Simulation summary

1. indium gallium zinc oxide in #10, point defect $\mathrm{Ir_{Ga}}$, Ga and Zn ordered in rows, charge 0, spin 1, about Cs symmetry, nucleus: O with 1 Ga at 1.86 Å, 1 Zn at 1.99 Å and 1 Ir at 2.02 Å, 2.02 Å from the atom with the most spin, mean of 2 alike: r2SCAN on HSE06 geometries ¹⁷O quadrupole coupling constant 5.97 MHz, spin-up minus spin-down electron count in the atom's Voronoi cell 0.127 electrons